Computed values

α-cristobalite SiO2(101) terminated by 4.9 non-geminal single silanol groups per nm², reaction O-Mn(C5H5)* + NH3 → O-Mn(NH2)* + CpH (co-reactant's ligand exchange; following O-H* + MnCp2 → O-Mn(C5H5)* + CpH; the grafted Mn is bonded to one O and one OH of the surface), 1.63 nm² cell by transition-state theory on RPBE//r2SCAN+rVV10 (remark: r2SCAN+rVV10 missed its lab check on barriers; the reference surface isn't in its lowest form) → log10 of the rate in s⁻¹ per unoccupied site for gas-phase reactant at 1 Torr crossing the barrier at 200 °C -4.9, log10 of the rate in s⁻¹ per unoccupied site for gas-phase reactant at 1 Torr crossing the barrier at 300 °C -3.7, log10 of the rate in s⁻¹ per unoccupied site for gas-phase reactant at 1 Torr crossing the barrier at 400 °C -2.8, log k (base 10, s⁻¹) referenced to the adsorbed state, T = 100 °C -0.5, log k (base 10, s⁻¹) referenced to the adsorbed state, T = 200 °C 2.1, log k (base 10, s⁻¹) referenced to the adsorbed state, T = 300 °C 3.9